crystal & space group & case & method & vibrational energy ħω of B in the fixed host (lower of two modes across the path) [meV] & vibrational energy ħω of B in the fixed host (higher of two modes across the path) [meV] \\
\hline
HfC & Fm-3m & B migration by the interstitial mechanism, at the highest saddle for diffusion in three dimensions, B next to 2 C & DFT-r2SCAN & 124 & 134 \\